Simulation summary

We ran PBE0-D3(BJ)//ωB97X-D3(BJ) on the gas-phase ion-pair formation e⁻ + Co(acac)3 → Co(acac)2⁺ + acac⁻ + e⁻ (acac: acetylacetonato) (remark: not checked against measurements) and found that its thermochemical threshold energy at 0 K is 6.28 eV. We ran rev-vdW-DF2 on the Ru(0001) surface reaction *Ru(acac)3 → *Ru(acac)2 + *acac (acac: acetylacetonate) (remark: DFT didn't follow the whole path) and found that its Ru-O distance in the transition state (breaking bond) is 2.08 Å, its magnitude of the transition state's imaginary frequency (rigid slab) is 42 cm-1, its net Bader charge on the adsorbate in the transition state is -1.25 e and its zero-point correction to the forward barrier is 0.01 eV. We ran DFT-PBEsol on a 5-atom Sb cluster on bare GaN(10-10) (unreacted with the surface) (remark: the same calculation in r2SCAN+rVV10 missed its lab check; a larger cell may hold a lower, longer shape) and found that its energy of the heaped or upright form less the flat-lying form is 1.03 eV. We ran DFT (LDA) on tetragonal (P42/nmc) Hf0.5Zr0.5O2 with Ga on 6.25% of the cation sites and F on 3.12% of the anion sites (stress-free, one quasi-random Hf15Zr15Ga2O62F2 cell) (remark: not checked against measurements) and found that its theoretical band gap (counting any defect levels) is 4.19 eV. We ran DFT-HSE06 on N on O's site next to a vacancy of Zn in wurtzite ZnO in P63mc (charge +1, spin 1, about C1 symmetry, nucleus: O with 4 Zn at 1.94 to 1.98 Å, 3.34 Å from the atom with the most spin) and found that its isotropic ¹⁷O hyperfine coupling a is -3.68 MHz, its axial ¹⁷O hyperfine coupling b (A∥ = a + 2b) is -1.32 MHz, its quadrupole coupling eQVzz/h of ¹⁷O is -0.53 MHz, its field-gradient asymmetry η is 0.72, its net spin on the atom (in its Voronoi cell) is 0.014 electrons and its net s spin on the atom (in its PAW sphere) is 0.001 electrons. We ran r2SCAN+rVV10 on a C atom (in a molecule with no bond to the surface; bonded to 3 H and C) of intact adsorbed BuOH on amorphous SiO2 with 4.1 OH per nm² (coverage 0.69 per nm²) (remark: one small patch, and a learned potential made the glass; the surface is metastable, as it has a lower form) and found that its bond length C-H is 1.09 Å, its bond length C-C is 1.52 Å and its height above the adsorbate-free surface's top heavy atom is -1.4 Å. We ran PBE0-D3(BJ) on r2SCAN+rVV10 geometries on the reaction Si-O + H2O → Si-OH + H-O of one molecule with one Si-O bond in amorphous phase of CaMgSi2O6 (single site picked for low TS energy, d(Si–O) = 1.61 Å, attacked Si coordination 4 O, leaving O coordination 1 Si + 3 Ca, angles to the bond at that O = 94°, 105°, 136°) (remark: barely checked against measurements; a learned potential made the glass; other bonds change too; probably about 0.2 eV too low, to judge by coupled cluster on molecules; the search is unsure in glasses with a metal; the highest of 2 saddles; includes the molecule's move from another atom, where it may react more easily; the attacked bond doesn't fully break) and found that its activation barrier (from the molecule's lowest state beside the bond) is 0.96 eV. When the reaction Ni(cyclo[CCHCHCHCH])(Cp)* → Ni(Cp)* + cyclo[CCHCHCHCH]* on Ni(111) is calculated with optB88-vdW//rev-vdW-DF2 (remark: the same calculation in rev-vdW-DF2 missed its lab check; no saddle, and the path may rise further), the energy of the proposed path's top above the adsorbed reactant is 0.88 eV. We ran r2SCAN+rVV10 on the reaction Cl* + H* → HCl (ligand's removal by adsorbed hydrogen; following HCl → Cl* + H*) on bare Rh(111) facet (in-plane supercell area 0.99 nm²) (remark: not checked against measurements; r2SCAN+rVV10's magnetism here may be an artefact) and found that its activation barrier is 1.69 eV, its reverse barrier (from an intermediate) is 0.05 eV and its overall barrier (largest rise from any state to a later one, desorption included) is 2.12 eV. When the appearance of O⁺ from gaseous RuO2H under electron impact (co-products: Ru(O)H + 2 e⁻) is calculated with PBE0-D3(BJ)//ωB97X-D3(BJ) (remark: not checked against measurements), the thermochemical threshold energy at 0 K is 18.72 eV. When an unsupported 8-cation-layer (011) slab cleaved from ferroelectric o-ZrO2 (Pca21) (polar direction c, strained -3% along both in-plane directions, compensating ions added per 36 Å² cell: 1 OH⁻ on the positive side, 1 H⁺ on the negative side) is calculated with LDA on r2SCAN+rVV10 geometries (remark: not checked against measurements; it may have no barrier to the lower form; sensitive to the arrangement of H; only metastable), the vacuum level at the polarization's positive face minus that at its negative face is 0.81 eV. When an O atom (bonded to 2 Ga and 1 Zn at 1.83 to 2.05 Å) in amorphous GaZnO_x (Ga/Zn = 2/1) (sample 2, generated by quenching, no defect introduced) is calculated with LAK on r2SCAN geometries (remark: such values missed their lab check; a learned potential made the glass), the quadrupole coupling C_Q of ¹⁷O is 4.58 MHz. When the reaction SiHCl3(g) → SiHCl2* + Cl* (dissociative adsorption) at neighbouring atoms of two dimers in one row (bare Si and bare Si) on H-terminated Si(001)-(2×1) except at the reaction site (in-plane supercell area 2.36 nm²) is calculated with transition-state theory on HSE06-D3(BJ)//r2SCAN+rVV10 (remark: r2SCAN+rVV10 missed its lab check on barriers), the log10 of the rate constant of crossing the barrier in s⁻¹ (from the adsorbed state, 800 °C) is 10.5 and the log10 of the rate constant of crossing the barrier in s⁻¹ (from the adsorbed state, 1000 °C) is 10.8. When interstitial H (H(i)) diffusion in trinickel aluminide in Pm-3m (rate-limiting transition state for 3D diffusion, H with 2 Ni and 1 Al neighbors) is calculated with DFT-r2SCAN (remark: run without spin, though r2SCAN would give the crystal moments), the vibrational energy ħω of H in the fixed host (lower of two modes across the path) is 150 meV and the vibrational energy ħω of H in the fixed host (higher of two modes across the path) is 263 meV. We ran B3LYP-D4/C-PCM on the first intermediate in the aqueous cleavage of the Si-O bond of SiF3-OSi(OH)3 (a cluster model of SiO2) by NH3 (3 further explicit waters, etchant at 1 mol/L, associative path; at this point: adduct) and found that its Si-O distance (bond to the leaving group) is 1.636 Å, its Si-N distance (new bond) is 1.925 Å and its angle between the new bond and the bond to the leaving group is 89 degrees. We ran PBEsol (partly with r2SCAN force constants) + Boltzmann transport (3- and 4-phonon and isotope scattering) on cubic indium oxide (calculated under the RTA at a temperature of 300 K) and found that its phonon frequency (below which 10% of the heat is carried) is 0.45 THz, its phonon frequency (below which 50% of the heat is carried) is 1.5 THz and its phonon frequency (below which 90% of the heat is carried) is 3.9 THz. We ran scalar-relativistic MP2 on an isolated pair of neutral Ga and Sr atoms (lowest electronic state found, spin-unrestricted) (remark: unlike r2SCAN's) and found that its net number of unpaired spins (0.8 Å apart) is 1. When an In atom (neighbours O at 2.07, 2.12, 2.18 and 2.34 Å; nearest metal Ga at 3.28 Å; 2.12 Å from the defect) with the most spin in its sphere at an O vacancy holding one H (charge 0; as H on metal; the missing O was bonded to 4 In; nearest metals In at 2.1 Å, In at 2.2 Å, In at 2.6 Å, In at 2.7 Å and Ga at 3.6 Å) in low-density amorphous InGaZnO4 (5.53 g/cm³) is calculated with HSE06 on r2SCAN geometries (remark: not checked against measurements; a learned potential made the glass; this method's Ga and In couplings were 30 to 70% too small in two measured radicals; the isotropic part lacks core polarization; this form is never the stable one in HSE06), the isotropic ¹¹⁵In hyperfine coupling is 2871 MHz, the principal ¹¹⁵In hyperfine value (smallest in size) is 2776 MHz, the principal ¹¹⁵In hyperfine value (middle in size) is 2779 MHz and the principal ¹¹⁵In hyperfine value (largest in size) is 3056 MHz. When germanium-doped Hf0.5Zr0.5O2, antipolar orthorhombic phase (Pbca), dopant concentration 6.25% of cation sites (epitaxially strained to the (111) plane of the polar phase at -3% biaxial strain, in its own lowest-energy orientation, single Hf15Zr15Ge2O64 SQS) is calculated with DFT (LDA) (remark: not checked against measurements), the shortest edge of the pseudocubic cell is 4.911 Å, the middle edge of the pseudocubic cell is 4.954 Å and the longest edge of the pseudocubic cell is 5.130 Å. When the reaction of Ta(O)(OH)2(OTa(O)(OH)2) with HCl in water to yield Ta(O)Cl(OH)2 and Ta(O)(OH)3 (1 M in pure H2O, no dissociation, no explicit solvent waters) is calculated with PBE0-D3(BJ)/SMD//B3LYP-D4 (remark: checked against only a few measurements), the Gibbs energy of reaction at 25 °C is -14.3 kJ/mol. We ran DFT-r2SCAN on Mg migration by the interstitial mechanism in α-Al2O3 in R-3c (path: the lowest for long-range travel, charge +2) (remark: not checked against measurements) and found that its migration barrier is 2.79 eV, its migration volume (positive if pressure raises the barrier) is 10.2 Å³, its slope of the migration barrier with tensile biaxial strain in the (001) plane is -31 meV/%, its slope of the migration barrier with tensile strain under uniaxial stress along [100] (minimum over orientations) is -36 meV/% and its slope of the migration barrier with tensile strain under uniaxial stress along [100] (maximum over orientations) is 10 meV/%. We ran r2SCAN+rVV10 on tetragonal (P42/nmc) ZrO2 doped with 9.38 at.% Si (cation basis) (fully relaxed, single Zr29Si3O64 SQS) (remark: this method missed its lab check; the tetragonal cell is distorted, and is tetragonal only on average; the cell is held, and may deform if free) and found that its mean static permittivity (at fixed strain) is 37.8, its lowest principal static permittivity (at fixed strain) is 19.0, its middle principal static permittivity (at fixed strain) is 39.0 and its highest principal static permittivity (at fixed strain) is 55.4. We ran ωB97X-D3(BJ) on gaseous ZnMe(Me-amd) (name: (N,N'-dimethylacetamidinato)(methyl)zinc) and found that its Hirshfeld charge on the Zn atom is 0.49 e, its Hirshfeld charge on the methyl ligand is -0.25 e and its Hirshfeld charge on the N,N'-dimethylacetamidinato ligand is -0.24 e. When the elementary step SiHCH3* + * → SiCH3* + H* on TaSi2(10-12) with Si termination is calculated with optB88-vdW//rev-vdW-DF2 (remark: not checked against measurements; the surface itself rearranges), the reaction energy (each species adsorbed separately) is -0.03 eV. We ran PBEsol ΔSCF on HSE06 geometries on an N atom (bonded to 2 Si at 1.63 to 1.64 Å with an angle of 153°; 0.0 Å from the defect's centre; 4.5 Å into the amorphous Si2N2O from the interface) at an N dangling bond (backed by two Si) (charge -1; 4.5 Å into the amorphous Si2N2O from the interface) in a stack of Si2N2O on Si(001) (remark: atoms' shifts narrowly missed their lab check; one small model of the interface) and found that its core-level N 1s binding-energy shift (relative to the mean line inside the amorphous Si2N2O without the defect) is -2.50 eV, its initial-state part of the N 1s shift (relative to the mean line inside the amorphous Si2N2O without the defect) is -2.26 eV and its final-state (screening) part of the N 1s shift (relative to the mean line inside the amorphous Si2N2O without the defect) is -0.24 eV. We ran rev-vdW-DF2 on the reaction CH3NCH* → CH3N* + CH* on Mo/Si-terminated tetragonal MoSi2(110) and found that its C-N distance in the transition state (breaking bond) is 1.99 Å, its magnitude of the transition state's imaginary frequency (rigid slab) is 543 cm-1, its net Bader charge on the adsorbate in the transition state is -2.10 e and its zero-point correction to the forward barrier is -0.10 eV. When the gas-phase reaction GaCl2(NHiPr) → GaCl2 + NHiPr is calculated with a collision-limit estimate on ωB97M(2)//PBE0-D3(BJ) (remark: not checked against measurements), the log10 of an upper bound on the high-pressure rate constant in s⁻¹ (200 °C) is -18.6, the log10 of an upper bound on the high-pressure rate constant in s⁻¹ (300 °C) is -11.8 and the log10 of an upper bound on the high-pressure rate constant in s⁻¹ (400 °C) is -7.1. When TiHF(ads) → TiH(ads) + F(ads) on TiN(100) with mixed N/Ti termination is calculated with harmonic transition-state theory on rev-vdW-DF2 (remark: this method missed its lab check on barriers), the log10 of the forward rate constant in s⁻¹ (200 °C) is -5.0, the log10 of the forward rate constant in s⁻¹ (300 °C) is -2.0, the log10 of the forward rate constant in s⁻¹ (400 °C) is 0.2 and the log10 of the backward rate constant in s⁻¹ (300 °C, per site at unit coverages) is 10.7. We ran r2SCAN with HSE06 band edges on Al(i) in B-tantalum pentoxide in C2/c (remark: a lower state may be missing; a further charge may be stable) and found that its highest stable charge is 3 e and its lowest stable charge is 1 e. We ran DFT-r2SCAN on a Ga atom (neighbours O at 1.82, 1.85, 1.85 and 1.86 Å; nearest metal Ga at 2.90 Å; 2.41 Å from the defect) at interstitial H (charge +1; as a hydroxyl; nearest metals Ga at 2.4 Å, Zn at 2.5 Å, Ga at 3.1 Å, In at 3.2 Å and Zn at 3.7 Å) in amorphous InGaZnO_x (In/Ga/Zn molar ratio 3/2/1) (remark: such values missed their lab check; a learned potential made the glass) and found that its quadrupole coupling C_Q of ⁷¹Ga is 18.2 MHz and its field-gradient asymmetry η is 0.40. We ran ωB97M-V//PBE0-D3(BJ) on gaseous TiF2 and found that its ground-state spin multiplicity is 3. When an O atom (bonded to 3 Ga; 2.81 Å from the defect) at an O vacancy holding two H (charge 0; as two H on metals; the missing O was bonded to 1 In and 2 Ga; nearest metals Ga at 1.8 Å, In at 2.1 Å, Ga at 2.9 Å, Ga at 3.0 Å and Ga at 3.3 Å) in amorphous In-Ga oxide (In:Ga = 1:1) is calculated with DFT-r2SCAN (remark: not checked against measurements; a learned potential made the glass; includes a lasting rearrangement of the glass; with the core hole its sign may differ), the initial-state O 1s binding-energy shift (relative to its element's mean in the defect-free film) is -0.15 eV and the initial-state O 1s binding-energy shift (relative to the same atom without the defect) is 0.01 eV.